DFT results

r2SCAN+rVV10 predicts that 1,3-dimethylimidazol-2-ylidene adsorbed on bare TiN(100) (molecular adsorbate, areal density 0.86 nm⁻²) has a shortest bond from adsorbate C to surface Ti of 2.31 Å.

rev-vdW-DF2 predicts that Pt(MeCp)Me3 adsorbed on bare C54-TiSi2(001) (molecular adsorbate, areal density 0.64 nm⁻²) (remark: partly dissociated, with a bond stretched by over 18%; the thin slab distorts; the surface is metastable, as it has a lower form; at best metastable, as a reacted form is lower in r2SCAN+rVV10) has a shortest bond from adsorbate C to surface Ti of 2.23 Å.